Computed values

hybrid DFT (HSE06) run on LiSr₂IO₆ (Fm-3m, No. 225) finished: computed minimum direct band gap = 4.49 eV, computed band gap with SOC = 4.50 eV, computed lowest direct energy gap with spin–orbit effects = 4.50 eV
DFT (r2SCAN) run on BaRuAsF (P4/nmm, No. 129) finished: small-sphere absorption in water over the 400–700 nm range = 16 μm²/μm³, small-sphere absorption in water over the 700–1350 nm range = 3.2 μm²/μm³
r²SCAN shifted to the HSE06 gap run on ZnInAlO₄ (Cmcm, No. 63) finished: real part of the refractive index for E ∥ a at 589 nm = 1.86, refractive index at 589 nm for light polarized along b = 1.88, refractive index along the c axis at 589 nm = 1.88
hybrid DFT (HSE06) run on parakeldyshite (Na₂ZrSi₂O₇) finished: computed electronic band gap = 6.51 eV
r²SCAN+rVV10 run on Ge₃AsP₂ (C2/m, No. 12) finished: electron effective mass m* = 0.43 m_e
r²SCAN+rVV10 run on MgSb₂Se₄ (C2/m, No. 12) finished: energy offset between the first and second valence bands = 0.36 eV
DFT (r2SCAN) run on YRhIn₅ (P4/mmm, No. 123) finished: CIE L* = 81, redness (a*) = 0.00, colour coordinate b* = -1, C* = 1
DFT (r2SCAN) run on TaRhAl₂ (P4/mmm, No. 123) finished: 5d-projected electron count per Ta site in the occupied bands = 4.2, centre of gravity of the occupied Ta 5d states with respect to the Fermi energy = -2.45 eV, 4d-projected electron count per Rh site in the occupied bands = 8.5, centre of gravity of the occupied Rh 4d states with respect to the Fermi energy = -3.42 eV, 3p-projected electron count per Al site in the occupied bands = 2.1, centre of gravity of the occupied Al 3p states with respect to the Fermi energy = -4.17 eV
r²SCAN+U run on SrMnSbO₆ (P312, No. 149) finished: atomic volume = 13.7 Å³/atom
r²SCAN+rVV10 run on NH₄LiPO₃F (P2₁/c, No. 14) finished: B/G = 2.36, speed of longitudinal sound waves = 5.85 km/s, transverse elastic wave velocity vt = 3.04 km/s, vm = 3.40 km/s, Debye temperature = 494 K, κL,min = 1.6 W m-1 K-1
r²SCAN+rVV10 run on Cs₆WP₄ (P6₃mc, No. 186) finished: electron effective mass m* = 3.70 m_e
DFT (r2SCAN) run on Ca₃Ga₉Ge₂ (Immm, No. 71) finished: average partial charge on calcium by Bader partitioning = 1.37 e, average partial charge on gallium by Bader partitioning = -0.33 e, average partial charge on germanium by Bader partitioning = -0.56 e
DFT (r2SCAN) run on Ba₂Sn(OH)₈ (P2₁/c, No. 14) finished: 2p-projected electron count per O site in the occupied bands = 5.1, O 2p-band center vs. VBM (occupied states) = -2.02 eV, 1s-projected electron count per H site in the occupied bands = 0.3, H 1s-band center vs. VBM (occupied states) = -4.85 eV
hybrid DFT (HSE06) run on AsP₃ (Cm, No. 8) finished: computed minimum direct band gap = 0.76 eV, computed band gap with SOC = 0.55 eV, computed lowest direct energy gap with spin–orbit effects = 0.74 eV
DFT (r2SCAN) run on YIrSi₂ (Cmcm, No. 63) finished: Drude plasma energy ħΩ_p = 5.10 eV, vF,rms = 6.62 ×10⁵ m/s, ρλ = 13.5 ×10⁻¹⁶ Ω m², lowest plasma frequency ωp = 2.74 eV, maximum plasma frequency = 6.21 eV, ρ × λ (best axis) = 9.36 ×10⁻¹⁶ Ω m²
DFT (r2SCAN) run on LaScAs2 (R-3m) finished: wavelength of the dip in R(λ) = 440 nm, minimum reflectance of the dip = 37 %